{"formula": "bare TiN(100)", "case": "reaction AlHMe2 → C2H6Al* + H* (by C-H scission, with the H going to the surface's N; AlHMe2 = hydridodimethylaluminium), 1.16 nm² cell", "xc": "r2SCAN+rVV10", "H–N separation at the saddle point for the bond that forms [angstrom]": 1.22, "C–H separation at the saddle point for the bond that breaks [angstrom]": 1.59, "lower limit of the transition-state imaginary frequency [cm⁻¹]": 1041}